Calculated properties

Ti-Fe-Al compound TiFe6Al6 (space group Immm); r2SCAN; Ti 3d orbital occupancy per atom: 2.9; occupied Ti 3d band center relative to the Fermi level: -1.65 eV; Fe 3d orbital occupancy per atom: 6.8; occupied Fe 3d band center relative to the Fermi level: -2.48 eV; Al 3p orbital occupancy per atom: 2.4; occupied Al 3p band center relative to the Fermi level: -3.60 eV